Simulation summary

When a Pb_Ga center in monoclinic Ga2O3 (charge 0, spin 1/2, on the Ga site with 6 O at a mean 2.00 Å, about Cs symmetry, nucleus: Ga with 4 O at 1.81 to 1.85 Å, 3.44 Å from the atom with the most spin, mean of 2 alike) is calculated with hybrid DFT (HSE06) (remark: this charge is never the stable one), the quadrupole coupling eQVzz/h of ⁶⁹Ga is 22.8 MHz, the field-gradient asymmetry η is 0.75, the net spin on the atom (in its Voronoi cell) is 0.004 electrons, the net s spin on the atom (in its PAW sphere) is 0.001 electrons, the net p spin on the atom (in its PAW sphere) is 0.001 electrons and the net d spin on the atom (in its PAW sphere) is 0.001 electrons.